Within B2GP-PLYP-D3(BJ)//ωB97X-D3(BJ), electron-impact cracking of ZrH3(SH) gas to ZrH3⁺ + SH + 2e⁻ (remark: not checked against measurements) is found to have a thermochemical threshold energy at 0 K of 11.51 eV.
the gas-phase DEA reaction OCH3 + e⁻ → CH3⁻ + O (parent molecule: methoxy radical) was studied in B2GP-PLYP-D3(BJ)//ωB97X-D3(BJ) (remark: not checked against measurements), where its thermochemical threshold energy at 0 K equals 3.78 eV.
the gas-phase EI fragmentation MoCl2 + e⁻ → [MoCl]⁺ + Cl + 2e⁻ was studied in B2GP-PLYP-D3(BJ)//ωB97X-D3(BJ) (remark: not checked against measurements), where its thermochemical threshold energy at 0 K equals 11.99 eV.
dissociative electron ionisation of isolated Co(O)H2 to Co(O)H⁺ + H + 2e⁻ (cation rearranged) was studied in r2SCAN-D4//ωB97X-D3(BJ) (remark: not checked against measurements; the double hybrid and the other functionals disagree; a species has a lower, rearranged form; the neutral has a lower form), where its thermochemical threshold energy at 0 K equals 8.92 eV.
the gas-phase EI fragmentation YCl3 + e⁻ → [YCl2]⁺ + Cl + 2e⁻ was studied in ωB97M-V//ωB97X-D3(BJ) (remark: not checked against measurements), where its thermochemical threshold energy at 0 K equals 11.91 eV.
the gas-phase dissociative ionization e⁻ + SiMe3(NMe2) → SiMe3 + NMe2⁺ + 2 e⁻ was studied in ωB97M-V//ωB97X-D3(BJ) (remark: not checked against measurements; a ground state's spin is unsure; the ion is taken intact, though it has a lower isomer), where its thermochemical threshold energy at 0 K equals 12.95 eV.
Within ωB97M-V//ωB97X-D3(BJ), the gas-phase DEA reaction WClBr4 + e⁻ → WClBr3⁻ + Br (remark: not checked against measurements; far from the other functionals) is found to have a thermochemical threshold energy at 0 K of -0.59 eV.
Within CCSD(T)//ωB97X-D3(BJ), the gas-phase dissociative ionization e⁻ + Al(iPr)Cl → Al(iPr) + Cl⁺ + 2 e⁻ (remark: not checked against measurements) is found to have a thermochemical threshold energy at 0 K of 16.52 eV.
Within CCSD(T)//ωB97X-D3(BJ), the gas-phase dissociative ionization e⁻ + Ru(Me-amd) → Ru + Me-amd⁺ (rearranged) + 2 e⁻ (Me-amd: N,N'-dimethylacetamidinato) (remark: not checked against measurements; a ground state's spin is unsure; an atom's spin-orbit lowering may be too small) is found to have a thermochemical threshold energy at 0 K of 11.14 eV.
Within CCSD(T)//ωB97X-D3(BJ), the gas-phase DEA reaction ZrOI + e⁻ → ZrO⁻ + I (remark: not checked against measurements; some of this molecule's thresholds have a large triples correction) is found to have a thermochemical threshold energy at 0 K of 2.07 eV.
the polar dissociation of an isolated TaH2Cl molecule to TaHCl⁺ and H⁻ by electron impact was studied in r2SCAN-D4//ωB97X-D3(BJ) (remark: not checked against measurements), where its thermochemical threshold energy at 0 K equals 9.97 eV.
Within PBE0-D3(BJ)//ωB97X-D3(BJ), the electron-induced cleavage of a free Ru(C4H6)(CO)3 molecule into neutral Ru(C4H6)(CO)2, the CO⁺ fragment ion and 2 outgoing electrons (ligand: butadiene) (remark: not checked against measurements) is found to have a thermochemical threshold energy at 0 K of 15.80 eV.
Within B2GP-PLYP-D3(BJ)//ωB97X-D3(BJ), the gas-phase dissociative electron attachment e⁻ + InMe(OH)2 → In(OH)2⁻ + CH3 (remark: not checked against measurements) is found to have a thermochemical threshold energy at 0 K of 0.18 eV.
Within B2GP-PLYP-D3(BJ)//ωB97X-D3(BJ), the gas-phase dissociative ionization e⁻ + SnEtCl → SnCl⁺ + C2H5 + 2 e⁻ (remark: not checked against measurements) is found to have a thermochemical threshold energy at 0 K of 9.28 eV.
Within B2GP-PLYP-D3(BJ)//ωB97X-D3(BJ), the gas-phase dissociative ionization e⁻ + MoCpH → MoCp + H⁺ + 2 e⁻ (remark: not checked against measurements; a ground state's spin is unsure) is found to have a thermochemical threshold energy at 0 K of 16.76 eV.
Within PBE0-D3(BJ)//ωB97X-D3(BJ), the gas-phase ion-pair formation e⁻ + CFBrI → CFI⁺ + Br⁻ + e⁻ (remark: not checked against measurements) is found to have a thermochemical threshold energy at 0 K of 8.19 eV.